Relaxed structures from a DFT study of these cases:
- solid C12H36ClN2SbSi4 (SMILES C[Si](C)(C)[N]([Sb]([Cl])[N]([Si](C)(C)C)[Si](C)(C)C)[Si](C)(C)C); molecular crystal
- gaseous C12H36ClN2SbSi4 (SMILES C[Si](C)(C)[N]([Sb]([Cl])[N]([Si](C)(C)C)[Si](C)(C)C)[Si](C)(C)C)

They can include metastable forms, forms that only their symmetry keeps from distorting, and reference structures, such as a clean host or a free molecule. Many lattices were held, and may come from another functional.

The crystal (C12H36ClN2SbSi4), relaxed in rev-vdW-DF2 with the lattice free:
{"group": "P2_1/c", "cell": {"a": 8.746, "b": 23.649, "c": 11.967, "beta": 113.92}, "sites": [["C", "4e", 0.005, 0.7021, 0.4566], ["C", "4e", 0.0267, 0.0243, 0.3532], ["C", "4e", 0.0414, 0.1927, 0.3061], ["C", "4e", 0.2321, 0.665, 0.8304], ["C", "4e", 0.2389, 0.1137, 0.2127], ["C", "4e", 0.2457, 0.606, 0.1555], ["C", "4e", 0.2613, 0.1606, 0.7951], ["C", "4e", 0.3344, 0.5068, 0.3264], ["C", "4e", 0.3952, 0.1516, 0.5793], ["C", "4e", 0.4019, 0.547, 0.8537], ["C", "4e", 0.4649, 0.7495, 0.1518], ["C", "4e", 0.4752, 0.6728, 0.4525], ["Cl", "4e", 0.002, 0.5669, 0.5934], ["H", "4e", 0.0061, 0.0059, 0.5898], ["H", "4e", 0.0441, 0.683, 0.5477], ["H", "4e", 0.079, 0.7131, 0.2099], ["H", "4e", 0.0807, 0.1679, 0.3909], ["H", "4e", 0.0822, 0, 0.3008], ["H", "4e", 0.0998, 0.7336, 0.46], ["H", "4e", 0.1053, 0.6493, 0.7755], ["H", "4e", 0.1128, 0.2254, 0.0632], ["H", "4e", 0.1222, 0.0534, 0.415], ["H", "4e", 0.1344, 0.2267, 0.3222], ["H", "4e", 0.1525, 0.6364, 0.097], ["H", "4e", 0.1941, 0.1731, 0.8519], ["H", "4e", 0.2045, 0.1839, 0.7081], ["H", "4e", 0.2367, 0.1153, 0.7749], ["H", "4e", 0.2381, 0.7098, 0.8065], ["H", "4e", 0.2392, 0.087, 0.1373], ["H", "4e", 0.2531, 0.6633, 0.9277], ["H", "4e", 0.2702, 0.0867, 0.2942], ["H", "4e", 0.2738, 0.5766, 0.0944], ["H", "4e", 0.2875, 0.1278, 0.5804], ["H", "4e", 0.2999, 0.026, 0.8776], ["H", "4e", 0.3115, 0.5189, 0.7854], ["H", "4e", 0.3332, 0.7377, 0.0996], ["H", "4e", 0.339, 0.1455, 0.2335], ["H", "4e", 0.3486, 0.6846, 0.3878], ["H", "4e", 0.3563, 0.0149, 0.7526], ["H", "4e", 0.3612, 0.6292, 0.2091], ["H", "4e", 0.3737, 0.1969, 0.5884], ["H", "4e", 0.3752, 0.545, 0.9362], ["H", "4e", 0.3974, 0.1455, 0.4885], ["H", "4e", 0.4344, 0.2029, 0.0575], ["H", "4e", 0.4551, 0.5256, 0.3873], ["H", "4e", 0.457, 0.2198, 0.3735], ["H", "4e", 0.4722, 0.029, 0.6217], ["H", "4e", 0.4934, 0.7431, 0.2494], ["H", "4e", 0.4954, 0.1309, 0.074], ["N", "4e", 0.1329, 0.5998, 0.3679], ["N", "4e", 0.3799, 0.628, 0.6536], ["Sb", "4e", 0.2452, 0.5627, 0.5386], ["Si", "4e", 0.0308, 0.15, 0.1702], ["Si", "4e", 0.1674, 0.5619, 0.2525], ["Si", "4e", 0.3992, 0.6234, 0.8064], ["Si", "4e", 0.4921, 0.1759, 0.8825]]}

A free molecule (12 C, 1 Cl, 36 H, 2 N, 1 Sb and 4 Si atoms), relaxed in rev-vdW-DF2:
56
pbc="F F F"
H 3.562 0.354 1.826
H 3.078 1.597 3.002
H 3.883 2.071 1.491
H 1.444 3.918 0.473
H 0.965 3.688 2.168
H -0.196 3.362 0.859
H -0.72 0.48 2.029
H 0.402 1.017 3.31
H 0.684 -0.515 2.464
H 3.371 3.526 -0.44
H 4.129 3.249 -2.017
H 4.507 2.17 -0.659
H 3.929 -0.259 -2.22
H 3.889 0.907 -3.555
H 2.611 -0.314 -3.428
H 0.427 2.066 -3.35
H 1.768 3.212 -3.609
H 0.67 3.423 -2.222
H -1.619 1.919 0.085
H -1.225 1.466 -1.591
H -2.895 1.899 -1.153
H -4.069 -1.287 1.332
H -4.459 0.36 0.801
H -3.153 0.099 1.979
H -2.796 -1.15 -2.752
H -4.293 -0.501 -2.032
H -3.752 -2.145 -1.627
H -3.536 -3.516 0.306
H -2.551 -4.923 0.755
H -2.346 -4.167 -0.847
H 1.276 -3.321 1.358
H 0.709 -4.196 -0.088
H 0.25 -4.754 1.533
H -0.796 -2.025 3.288
H -1.68 -3.568 3.257
H -2.535 -2.047 2.925
Cl -0.064 -0.75 -3.131
N 1.419 0.816 -0.49
N -1.017 -1.361 0.027
Sb 0.821 -1.137 -0.89
C 3.153 1.374 1.924
C 0.862 3.275 1.15
C 0.336 0.521 2.326
C 3.698 2.742 -1.137
C 3.255 0.354 -2.841
C 1.189 2.673 -2.841
C -1.984 1.382 -0.803
C -3.627 -0.312 1.075
C -3.403 -1.123 -1.836
C -2.532 -3.959 0.219
C 0.417 -3.853 0.917
C -1.589 -2.583 2.768
Si 1.437 1.481 1.145
Si 2.329 1.616 -1.787
Si -2.444 -0.39 -0.394
Si -1.19 -2.861 0.949

A free molecule (12 C, 1 Cl, 36 H, 2 N, 1 Sb and 4 Si atoms), relaxed in rev-vdW-DF2:
56
pbc="F F F"
H -2.162 -3.646 0.246
H -1.768 -3.715 -1.484
H -2.538 -2.262 -0.8
H -0.2 -0.561 -2.137
H 0.379 -2.149 -2.708
H 1.473 -1.066 -1.828
H 2.172 -3.324 0.092
H 1.273 -4.237 -1.14
H 0.917 -4.483 0.582
H -1.079 -4.362 1.986
H -0.985 -4.105 3.737
H 0.507 -4.167 2.777
H 1.505 -1.639 3.921
H 0.121 -1.866 5.005
H 0.411 -0.272 4.288
H -2.551 -0.358 3.024
H -2.806 -1.892 3.898
H -3.076 -1.813 2.139
H -2.334 -0.084 -1.014
H -2.325 0.535 0.656
H -3.376 1.284 -0.568
H -0.578 3.072 -3.184
H -2.27 2.573 -3.002
H -1.021 1.351 -3.327
H -1.468 3.692 0.961
H -2.508 4.039 -0.445
H -0.8 4.532 -0.46
H 1.046 4.464 -1.979
H 2.81 4.498 -1.78
H 1.752 4.524 -0.346
H 3.745 0.694 -0.305
H 3.606 2.194 0.648
H 4.394 2.213 -0.942
H 2.445 0.513 -3.077
H 3.054 2.126 -3.509
H 1.327 1.748 -3.693
Cl -0.57 1.698 2.674
N -0.071 -1.293 1.115
N 0.557 1.529 -0.485
Sb 0.997 0.486 1.244
C -1.795 -3.051 -0.603
C 0.432 -1.421 -1.88
C 1.178 -3.726 -0.167
C -0.537 -3.817 2.771
C 0.454 -1.351 4.088
C -2.435 -1.45 2.959
C -2.386 0.827 -0.401
C -1.229 2.282 -2.778
C -1.492 3.74 -0.136
C 1.875 4.098 -1.354
C 3.556 1.778 -0.37
C 2.206 1.586 -3.054
Si -0.079 -2.326 -0.316
Si -0.643 -1.935 2.669
Si -1.079 2.075 -0.908
Si 1.97 2.219 -1.296
